First-principles data

| crystal | case | theory | shortest adsorbate–surface N–Zr distance [Å] | largest Δr(C–N) upon adsorption [Å] |
|---|---|---|---|---|
| HN(CH3)2 on the bare (100) surface of ZrN | undissociated, 0.73 molecules/nm² | r2SCAN+rVV10 | 2.48 | 0.017 |